DFT results

Within r2SCAN+rVV10, a Si atom (in Br2Si; bonded to 2 Br, and to O and Ru of the surface) of reacted SiBr4 (split into Br2Si (on O and Ru) and 2 × Br (on Ru)) on O-precovered Ru(0001) (0.25 ML, hcp sites, 2×2) (adsorbed at a surface density of 0.99 × 10¹⁴ per cm²) (remark: other products may be lower) is found to have a shortest Si–Br bond length of 2.24 Å, a largest bonded Si–Br distance of 2.39 Å, a Si–O bond length to the surface of 1.62 Å, a Si–Ru bond length to the surface of 2.38 Å and a vertical position with respect to the top non-H surface atom prior to adsorption of 0.9 Å.

The (H_{i} + C_{S}) complex in 2H-WS2 (No. 194) (2H polytype, at the measured lattice, charge -1, C3v symmetry, local vibrational mode: the 4th highest of 4, 2-fold degenerate) was studied in r2SCAN, where its H→D isotope shift of the defect's harmonic vibrational frequency equals -51.5 cm-1, its ratio of harmonic wavenumbers before and after replacing the H atom in the defect with deuterium equals 1.098 and its harmonic vibrational frequency shift on substituting ¹³C for the defect's ¹²C equals -19.4 cm-1.

the splitting of the Ge-Ge bond by HF under aqueous conditions in the GeH2(GeH3)-GeH3 cluster representing germanium (1 M etchant, +3 explicit H2O, direct reaction, no adduct formed) was studied in r2SCAN-D4/SMD//B3LYP-D4 (remark: this method missed its lab check; the change with temperature is unreliable; ωB97M-V's barriers for Ge and SiGe are far above those from measured etch rates), where its log10(k_Eyring/s⁻¹) per bond at 80 °C with 1 mol/L etchant equals -11.2.

Within scalar-relativistic r2SCAN, a free pair of neutral phosphorus and argon atoms (lowest-energy electronic state found) is found to have an energy of the highest occupied orbital at an internuclear distance of 2.8 Å of -5.98 eV, an energy of the highest occupied orbital at an internuclear distance of 3 Å of -6.26 eV, an energy of the highest occupied orbital at an internuclear distance of 3.25 Å of -6.46 eV and an energy of the highest occupied orbital at an internuclear distance of 3.5 Å of -6.58 eV.

Within ωB97M-V without VV10//ωB97X-D3(BJ), gaseous NbCl3 (name: niobium trichloride) is found to have a net dipole moment of 0.95 D.

the gas-phase dissociative ionization e⁻ + AlBr3(NHMe2) → AlBr3 + HNMe2⁺ + 2 e⁻ was studied in CCSD(T)//ωB97X-D3(BJ) (remark: not checked against measurements), where its thermodynamic threshold (T = 0 K) equals 10.16 eV.

Within r2SCAN+rVV10, anatase-phase TiO2 in which 2 Al and 2 Sb replace Ti atoms in a cell of 8 formula units (lowest-energy configuration found, relaxed to zero stress, space group C2/m, parent anatase axes with a ≤ b) (remark: not checked against measurements) is found to have a unit-cell dimension a of 3.751 Å, a length of lattice vector b of 3.788 Å, a unit-cell edge length c of 9.584 Å, a cell volume per formula unit of 34.04 Å3 and a largest cell-angle deviation Δθ_max from 90° of 0.2 °.

the gas-phase dissociative ionization e⁻ + SiMe2(SiH3) → SiMe(SiH3) + CH3⁺ + 2 e⁻ was studied in B2GP-PLYP-D3(BJ)//ωB97X-D3(BJ) (remark: not checked against measurements), where its thermodynamic threshold (T = 0 K) equals 12.63 eV.

Within r2SCAN ΔSCF, the (Zr_{Si} + C_{Si}) complex in α-quartz SiO2 (charge 0, atom: O with 1 C at 1.36 Å and 1 Zr at 1.97 Å, 1.4 Å from the defect) (remark: such values missed their lab check) is found to have an O 1s binding energy shift with respect to the pristine bulk of -0.51 eV, an initial-state contribution to the O 1s core-level shift relative to the perfect crystal of 0.10 eV and a core-hole screening component of the oxygen 1s XPS chemical shift vs. the defect-free crystal of -0.61 eV.

A Zn atom (bonded to 4 O; 3.59 Å from the defect) at an O vacancy holding one H (charge +1; as H on metal; the missing O was bonded to 3 In and 1 Ga; nearest metals Ga at 1.9 Å, In at 2.2 Å, In at 2.4 Å, In at 2.5 Å and Ga at 3.4 Å) in amorphous multicomponent oxide with In, Ga and Zn cations in a mole ratio of 2:1:2 was studied in r2SCAN (remark: not checked against measurements; a learned potential made the glass; without the cell's charged background, about 0.2 eV higher per unit of positive charge; with the core hole its sign may differ), where its initial-state Zn 1s core-level binding energy shift relative to the Zn average in the defect-free film equals 0.38 eV and its initial-state ΔBE(Zn 1s) vs. the same atom without the defect equals 0.05 eV.

Within LAK on r2SCAN geometries, an O atom (neighbours Ga at 1.88 Å (which has 4 O), Ga at 1.92 Å (5 O), In at 2.11 Å (4 O); 3.41 Å from the defect) at an O vacancy (charge 0; the missing O was bonded to 2 In and 2 Zn; nearest metals In at 1.8 Å, In at 2.2 Å, Zn at 2.5 Å and Zn at 2.6 Å) in a-InGaZnO4 (low density, 5.24 g/cc) (remark: such values missed their lab check; a learned potential made the glass) is found to have a ¹⁷O QCC (C_Q) of 3.05 MHz and an electric field gradient asymmetry parameter of 0.73.

Within RPBE//rev-vdW-DF2, C2H5 on Si-terminated hexagonal MoSi2(10-11) (remark: the same calculation in rev-vdW-DF2 missed its lab check) is found to have a ΔEf [CH4(g)/H2(g) reference] of 1.21 eV.

CHCN⁻ formation by electron attachment to gas-phase CH2CN with loss of a neutral hydrogen atom (parent molecule: cyanomethyl radical) was studied in B2GP-PLYP-D3(BJ)//ωB97X-D3(BJ) (remark: not checked against measurements), where its thermodynamic threshold (T = 0 K) equals 2.43 eV.

Randomly placed interstitial C atoms in Ti (P63/mmc) (3.1 per 100 lattice sites) was studied in PBEsol, where its typical nearest-neighbor distance d(C–C) equals 4.90 Å, its typical dNN(C→Ti) equals 2.07 Å and its typical nearest-neighbor distance d(Ti–Ti) equals 2.83 Å.

an isolated pair of neutral Kr and Ba atoms (lowest electronic state found, positive if the Ba end is positive) was studied in scalar-relativistic r2SCAN, where its dipole at 0.35 Å internuclear separation equals -1.99 D, its dipole at 0.4 Å internuclear separation equals -3.20 D, its dipole at 0.45 Å internuclear separation equals 1.09 D, its dipole at 0.5 Å internuclear separation equals -0.53 D, its dipole at 0.6 Å internuclear separation equals -0.73 D and its dipole at 0.7 Å internuclear separation equals -0.29 D.

Ag_{i} in beta-Si3N4 (total spin moment of 0 μB in the -1 charge state and 1 μB in the -2 charge state) was studied in r2SCAN (remark: one charge is never the lowest (negative U); such energies were too low in their lab check), where its vertical optical transition energy for electron ionization at q = -2 equals 1.77 eV and its Eem for hole capture at q = -2 (vertical, if radiative) equals 3.22 eV.

Within ωB97M-V/SMD//B3LYP-D4, the aqueous cleavage of the Ge-Si bond of Ge(SiH3)(OH)2-SiH3 (a cluster model of SiGe) by water (helped by HF) (3 further explicit waters, etchant at 1 mol/L, direct path with no adduct) (remark: this method missed its lab check; ωB97M-V's barriers for Ge and SiGe are far above those from measured etch rates) is found to have an activation free energy at 25 °C (largest rise from the reactants or any earlier minimum) of 162.3 kJ/mol, a log10(k_Eyring/s⁻¹) per bond at 25 °C with 1 mol/L etchant of -15.6 and a log10 of the dilute-limit bimolecular TST rate constant per bond in M⁻¹ s⁻¹ at 25 °C of -15.6.

CH3CHC(O)CHCHCHC/Ir(111) was studied in rev-vdW-DF2, where its Bader charge on the adsorbate (net) equals -0.72 e, its work function shift on adsorption at 1 adsorbate per 1.03 nm² equals -1.02 eV and its highest adsorbate normal-mode frequency (harmonic approximation) equals 3054 cm-1.

Within r2SCAN+rVV10//rev-vdW-DF2, the reaction Al(C2H5)(hfac)* → Al(hfac)* + C2H5* on Al-terminated θ-CuAl2(001) (hfac: hexafluoroacetylacetonate) (remark: the same calculation in rev-vdW-DF2 missed its lab check) is found to have an activation barrier relative to the adsorbed reactant of 1.29 eV.

Within LC-ωPBE-D3(BJ)/SMD//B3LYP-D4, the aqueous cleavage of the Si-N bond of SiH(OH)2-NHSiH3 (a cluster model of silicon nitride) by water (helped by H3PO4) (3 further explicit waters, etchant at 1 mol/L, associative path) (remark: this method missed its lab check; the change with temperature is unreliable; ωB97M-V's Si-N barriers are far below those from measured etch rates) is found to have a log10(k_Eyring/s⁻¹) per bond at 80 °C with 1 mol/L etchant of 4.4 and a log10(k_Eyring/s⁻¹) per bond at 160 °C with 1 mol/L etchant of 4.0.

NSi2H6⁻ formation from GaCl2(NSi2H6) by gas-phase DEA with loss of neutral GaCl2 was studied in PBE0-D3(BJ)//ωB97X-D3(BJ) (remark: not checked against measurements), where its thermodynamic threshold (T = 0 K) equals 0.90 eV.

The reaction GeH2(g) → GeH2* (addition to dangling bonds; the Ge atom bridges the two sites) at the two atoms of one dimer (bare Ge and bare Ge) on 2×1-reconstructed clean Si(001) (2.36 nm² surface cell) was studied in r2SCAN+rVV10, where its zero-point vibrational energy (ZPVE) correction to the reaction energy of the product relative to the separated reactants equals 0.14 eV.

Within r2SCAN on r2SCAN+rVV10 geometries, a freestanding (100)-oriented cubic Fm-3m HfO2 thin film with a thickness of 8 cation layers (bare slab, symmetry preserved) (remark: not checked against measurements; keeps its phase only while its symmetry is held) is found to have a surface energy σ (mean of both faces) of 2.69 J m⁻², an energy above the bulk monoclinic (P21/c) polymorph of 766.2 meV per cation and a magnitude of the vacuum-level step across the film of 0.00 eV.

Within harmonic transition-state theory on rev-vdW-DF2, the reaction SiOH* → OH* + Si* on Ru/Si-terminated CsCl-type RuSi(110) (remark: this method missed its lab check on barriers; no saddle was found on the path) is found to have a log10(k1/s⁻¹), forward step, T = 200 °C of -0.3, a log10(k1/s⁻¹), forward step, T = 300 °C of 2.1, a log10(k1/s⁻¹), forward step, T = 400 °C of 3.8 and a log10 of the reverse rate coefficient in s⁻¹ per surface site at 300 °C, for unit coverages of the reacting species of 11.2.

Within r2SCAN ΔSCF on r2SCAN+rVV10 geometries, a Cl atom (in Cl3Hf; bonded to Hf, and to Zn of the surface; one of 2 alike) of the adsorbed product of the step O-H* + HfCl4 → O-HfCl3* + HCl on hydroxyl-terminated wurtzite ZnO(0001) with bridging OH at a surface density of 5.6 nm⁻² (adsorbed at a surface density of 0.92 × 10¹⁴ per cm²) (remark: not checked against measurements; the slab has an unscreened polarization field; the product may have lower forms) is found to have a ΔBE(Cl 2p3/2) vs. Cl bonded to Hf in HfCl4(g) of -4.16 eV, an initial-state Cl 2p3/2 chemical shift referenced to Hf-bonded Cl in the free HfCl4 molecule of -2.84 eV and a screening contribution to the Cl 2p3/2 binding energy shift with respect to Cl bound to Hf in gaseous HfCl4 of -1.32 eV.

Within r2SCAN+rVV10, the reaction Mo(NtBu)2(NMe2)2 → Mo(NtBu)2(NMe2)* + NMe2* (Mo(NtBu)2(NMe2)2 = bis(tert-butylimido)bis(dimethylamido)molybdenum) at a full inhibitor layer of 3-hexyne (bound by hexyne → C6H9* + ½ H2; 3.4 per nm²) on clean W(110) (1.48 nm² supercell) is found to have a qB(reacting W, TS) from Bader charge analysis of 0.65 e, a qB(reacting Mo, TS) from Bader charge analysis of 2.08 e and a qB(reacting N, TS) from Bader charge analysis of -1.18 e.

Within one-shot HSE06 on r2SCAN+rVV10 orbitals and geometries, a freestanding (011)-oriented Hf0.5Zr0.5O2 thin film 8 cation layers thick, cut from the ferroelectric orthorhombic Pca2_1 phase (polar axis c, Hf and Zr in alternate planes, at -1.5% biaxial strain, with 1 × (OH⁻ added on the positive face and H⁺ added on the negative face) per 36 Å² cell) (remark: not checked against measurements; sensitive to the arrangement of H; the k-mesh can miss a band edge) is found to have an ionization potential of the positively poled surface of 7.66 eV, an ionization potential of the negatively polarized surface of 6.74 eV, an electron affinity (EA) on the face with positive polarisation charge of 2.33 eV, an electron affinity of the negative polar surface of 1.40 eV and a calculated E_gap (counting any surface states) of 5.34 eV.

Interstitial Si in HfSi (Pnma) was studied in PBEsol + transition-state theory with r2SCAN vibrations (remark: the same calculation in r2SCAN missed its lab check on diffusion in compounds), where its lg D of the migrating defect in the [100] direction (a axis), D in cm² s⁻¹, 300 °C equals -11.5.

Within rev-vdW-DF2, the reaction Ti(CH3CH(CH3)O)4* → Ti(CH3CH(CH3)O)3(CH3C(CH3)O)* + H* on Al-terminated γ-TiAl(110) (remark: this method puts whole depositions too far uphill) is found to have a ΔE of reaction with adsorbates at infinite separation of 0.24 eV.

H2O adsorbed on Si(111), with one OH on each top Si atom (coverage 0.87 per nm², intact) was studied in RPA+rSE@PBEsol//r2SCAN+rVV10 (remark: not checked against measurements; an idealized termination), where its adsorption energy (negative if bound) equals -0.81 eV.

The reaction [C4H9S]* + Ru(tmm)(CO)3 → [C4H9S]Ru(tmm)(CO)2* + CO (Ru(tmm)(CO)3 = tricarbonyl(trimethylenemethane)ruthenium) at a full inhibitor layer of butanethiol (bound by BuSH + OH* → C4H9S* + H2O; 3.0 per nm²), less one molecule per cell, on hydroxylated m-ZrO2(-111) with 4.5 bridging OH/nm² (surface cell area 1.33 nm², p = 10 Pa) was studied in transition-state theory on ωB97M-V//r2SCAN+rVV10 (remark: not checked against measurements; an unconfirmed saddle; with estimated vibrations), where its log10 of the site-normalized net reaction rate in s⁻¹ at 150 °C, with competing channels neglected equals -8.4, its log10 of the site-normalized net reaction rate in s⁻¹ at 250 °C, with competing channels neglected equals -7.0 and its log10 of the site-normalized net reaction rate in s⁻¹ at 350 °C, with competing channels neglected equals -6.0.

the fcc Cu(111) / Ir2Si-terminated MnP-type IrSi(101) junction (lower crystal first, 10:2 ratio of surface cells, max. strain 2.2%, 7° between close-packed directions of adjacent crystals) was studied in PBEsol + spin-orbit coupling + Landauer transport (remark: the same calculation in r2SCAN missed its lab check on sharp joins of pure metals; an idealized interface), where its resistance-area product equals 3.35 fΩ m², its mean electron reflectance for upward incidence from the lower Cu equals 83.7 %, its mean reflection probability, electrons incident from upper IrSi equals 38.2 % and its conductance per area from the Landauer formula equals 0.1818 ×10¹⁵ S/m².